Computed values

* K2NaCuF6 (Fm-3m): r²SCAN+U magnetization M 0.00 μB per atom